## ordered Sn<sub>0.2</sub>Ge<sub>0.8</sub>Te<sub>0.8</sub>Se<sub>0.2</sub> [R3m, no. 160], temperature: 600, bands: hse06, carriers: holes, doping: 19
AMSET without the carriers' screening of phonons (r2SCAN's bands fitted to HSE06's, with spin-orbit coupling) results
polar optical phonon scattering rate of holes in the pure crystal at 600 K: 34.7 per ps
AMSET thermopower at 600 K for 10¹⁹ cm⁻³ hole doping: 331 uV/K

## PbSb<sub>2</sub>Te<sub>4</sub> [R-3m, no. 166], temperature: 600, carriers: holes, doping: 19
r2SCAN results
polar optical phonon scattering rate of holes in the pure crystal at 600 K: 77.0 per ps
deformation potential E<sub>def</sub> of the valence band: 4.9 eV
electronic dielectric constant supplied to AMSET: 31.4

## SnBi<sub>4</sub>Te<sub>7</sub> [P-3m1, no. 164]
AMSET without the carriers' screening of phonons (r2SCAN's bands fitted to HSE06's, with spin-orbit coupling) results
polar optical phonon scattering rate of holes in the pure crystal at 600 K: 75.1 per ps

## kochkarite (Bi<sub>4</sub>PbTe<sub>7</sub>)
AMSET without the carriers' screening of phonons (r2SCAN's bands fitted to HSE06's, with spin-orbit coupling) results
polar optical phonon scattering rate of holes in the pure crystal at 600 K: 84.1 per ps